r2SCAN meta-GGA run on tetragonal UNi2Ge2 (I4/mmm) finished: net moment = 0.00 μB per atom
r2SCAN meta-GGA run on tetragonal SrCu4P2 (P4_2/mnm) finished: nearest neighbours (Cu–P) = 2.42 Å, nearest neighbours (Sr–P) = 2.93 Å
r2SCAN meta-GGA run on tetragonal MgFe4Rh5 (P4/mmm) finished: site moments (Mg) = -0.04 μB
r2SCAN meta-GGA run on Sr4Si2O7F2 (P21/c) finished: gap slope with pressure = 60.6 meV/GPa, calculated gap slope with log volume = -4.74 eV, hydrostatic bulk modulus = 78.3 GPa